Simulation summary

Task: estimate the HSE06 ΔSCF on r2SCAN+rVV10 geometries result for a surface Si atom (bonded to F and 3 Si, and to N of the adsorbate; 1.2 Å below the adsorbate-free surface's top heavy atom) beside intact adsorbed ZrCp(NMe2)3 on Si(100)-(2×1), with one F on each dimer atom (coverage 0.85 per nm²) (remark: its lab check passed, but had no case like this; at best metastable, as a reacted form is lower).
Answer: Si 2p3/2 core-level binding energy (CLBE, from the surface's pre-adsorption vacuum level, aligned to one measured peak) 106.98 eV and Si 2p3/2 binding energy shift relative to the substrate peak 1.26 eV